Computed values

tetragonal Ti2Mn2VNiAl2 (P-4m2); TM; magnetic moment: 0.74 μ_B/atom
Fe6CoPt2Ni (P4mm), at 7.5 GPa; GGA-PBEsol; magnetic moment: 1.89 μ_B/atom